First-principles data

At the SevenNet-0 (machine-learned potential) level, Ag3CdSnZn3 in No. 25 (remark: without LO-TO splitting) shows an ω_max(Γ) of 175 cm⁻¹. According to DFT-PBE, Hf3NbO8 in Amm2 (+1.5% biaxial strain in the (001) plane) has a maximum first-shell O–neighbour separation r_max of 2.101 angstrom and a strain component in the direction normal to (001) of -0.678 %. At the DFT (LDA) level, As2Ga3N in No. 156 shows a bulk elastic modulus of 88 GPa. According to DFT-PBEsol, AlCOSc in No. 186 has a crystal density of 3.602 g/cm3, a mean nearest-neighbor separation of 1.950 angstrom, a lattice constant a of 3.236 angstrom, a lattice constant c of 10.16 angstrom and an average nearest-neighbor distance at the 6-coordinate Sc site of 2.244 angstrom.